{"formula": "cobalt blue (CoAl₂O₄)", "xc": "r2SCAN+U+rVV10", "magnetization M [Bohr magnetons per atom]": 0.00}
{"formula": "AuVO₄", "sg": "Imma, no. 74", "xc": "r2SCAN meta-GGA", "magnetization M [Bohr magnetons per atom]": 0.15}
{"formula": "CsGaH₂", "sg": "Cmcm, no. 63", "xc": "r2SCAN meta-GGA", "magnetization M [Bohr magnetons per atom]": 0.00}
{"formula": "Na₂Li₇Mg₃Au₆In₃Sn₃", "sg": "P3m1, no. 156", "xc": "r2SCAN+rVV10", "magnetization M [Bohr magnetons per atom]": 0.00}
{"formula": "Ni(NO₃)₂ (nickel(II) nitrate)", "sg": "C2/c, no. 15", "xc": "r2SCAN+U+rVV10", "magnetization M [Bohr magnetons per atom]": 0.00}
{"formula": "Ir₃BeSi₂", "sg": "P-3m1, no. 164", "xc": "r2SCAN meta-GGA", "magnetization M [Bohr magnetons per atom]": 0.15}
{"formula": "In₃₂Sb₂Te₁₅S₃₁", "sg": "P1, no. 1", "xc": "HSEsol", "magnetization M [Bohr magnetons per atom]": 0.00}
{"formula": "LiCaH₃", "sg": "P6₃/mmc, no. 194", "xc": "r2SCAN+rVV10", "magnetization M [Bohr magnetons per atom]": 0.00}
{"formula": "Na₃Ca₂SbO₆", "sg": "Fddd, no. 70", "xc": "r2SCAN meta-GGA", "magnetization M [Bohr magnetons per atom]": 0.00}
{"formula": "BiRuS", "sg": "P2₁/c, no. 14", "xc": "r2SCAN+rVV10", "magnetization M [Bohr magnetons per atom]": 0.00}
{"formula": "ZrBi2", "sg": "Pnma", "xc": "r2SCAN+rVV10", "magnetization M [Bohr magnetons per atom]": 0.00}
{"formula": "NdRu₂Ge₂", "sg": "I4/mmm, no. 139", "xc": "r2SCAN meta-GGA", "remark": "4f moments left out", "magnetization M [Bohr magnetons per atom]": 0.00}
{"formula": "Lu₂Te₃ (lutetium(III) telluride)", "sg": "C2/m, no. 12", "xc": "r2SCAN+D4", "magnetization M [Bohr magnetons per atom]": 0.00}
{"formula": "Sr3LaCu2O8", "sg": "Amm2", "xc": "r2SCAN meta-GGA", "magnetization M [Bohr magnetons per atom]": 0.00}
{"formula": "K₆Li₄O₅", "sg": "P222₁, no. 17", "xc": "HSE06 hybrid DFT", "magnetization M [Bohr magnetons per atom]": 0.00}
{"formula": "BaTi₆O₁₂", "sg": "R-3, no. 148", "xc": "r2SCAN meta-GGA", "magnetization M [Bohr magnetons per atom]": 0.00}
{"formula": "RbTl₃Ca₈CoTa₁₀NbO₃₉", "sg": "P1, no. 1", "xc": "r2SCAN meta-GGA", "magnetization M [Bohr magnetons per atom]": 0.00}
{"formula": "Sr3Ca3Sc2Ir2O12", "sg": "R32", "xc": "r2SCAN meta-GGA", "magnetization M [Bohr magnetons per atom]": 0.00}
{"formula": "Zr₂Tl", "sg": "P6₃/mmc, no. 194", "xc": "r2SCAN meta-GGA", "magnetization M [Bohr magnetons per atom]": 0.00}
{"formula": "Nb₂BC", "sg": "Cmcm, no. 63", "xc": "r2SCAN meta-GGA", "magnetization M [Bohr magnetons per atom]": 0.00}
{"formula": "MgAlSbTe", "sg": "Pmn2₁, no. 31", "xc": "HSEsol", "magnetization M [Bohr magnetons per atom]": 0.00}
{"formula": "ThAl₄", "sg": "P6/mmm, no. 191", "xc": "r2SCAN meta-GGA", "magnetization M [Bohr magnetons per atom]": 0.00}
{"formula": "Sc3Hf4N8", "sg": "R-3m", "xc": "r2SCAN meta-GGA", "magnetization M [Bohr magnetons per atom]": 0.00}
{"formula": "MgPt₂Si", "sg": "P6₃/mmc, no. 194", "xc": "r2SCAN meta-GGA", "magnetization M [Bohr magnetons per atom]": 0.00}
{"formula": "CuTe (copper monotelluride)", "sg": "F-43m, no. 216", "xc": "r2SCAN meta-GGA", "magnetization M [Bohr magnetons per atom]": 0.00}
{"formula": "Hf₂Pb₂B", "sg": "P-3m1, no. 164", "xc": "r2SCAN meta-GGA", "remark": "the magnetic order is undecided", "magnetization M [Bohr magnetons per atom]": 0.15}
{"formula": "Bi₂Mo₃O₁₂ (dibismuth trimolybdenum dodecaoxide)", "sg": "Pbcn, no. 60", "xc": "r2SCAN meta-GGA", "magnetization M [Bohr magnetons per atom]": 0.00}
{"formula": "Ge₃SeS₂", "sg": "Pnma, no. 62", "xc": "r2SCAN+rVV10", "magnetization M [Bohr magnetons per atom]": 0.00}
{"formula": "Na2GaIO6", "sg": "P21/c", "xc": "HSEsol", "magnetization M [Bohr magnetons per atom]": 0.00}
{"formula": "CsZr12Ge12Sb8Te4", "sg": "Cmmm", "xc": "r2SCAN+rVV10", "magnetization M [Bohr magnetons per atom]": 0.00}
{"formula": "TaW₃B₄", "sg": "Pmm2, no. 25", "xc": "r2SCAN meta-GGA", "magnetization M [Bohr magnetons per atom]": 0.00}
{"formula": "Y2O3", "sg": "R-3c", "xc": "DFT (PBEsol)", "magnetization M [Bohr magnetons per atom]": 0.00}